| crystal | case | functional | remark | harmonic wavenumber [cm-1] |
|---|---|---|---|---|
| low-cristobalite SiO2(101) (single-silanol coverage: 4.9 nm⁻²) | band of the O-H stretch of OH bonded to Si (one mode per cell) at the reacting site after the step Ru(chd)(CO)3 → Ru(chd)(CO)2* + CO (chd = 1,3-cyclohexadiene), computational cell 1.6 nm² in area | PBEsol | such values missed their lab check in r2SCAN+rVV10; the product may have lower forms | 3709 |